| Formula | System | Theory | Remark | Calculated band gap at Γ for a periodic sheet of 72 atoms [eV] |
|---|---|---|---|---|
| one Cl₂ on free-standing 1L h-BN with a ring hexavacancy (6 edge atoms, one H each) | at the bottom of the physisorption potential well | HSE06-D3(BJ) on r²SCAN+rVV10 geometries | the molecule can also react with the sheet | 3.58 |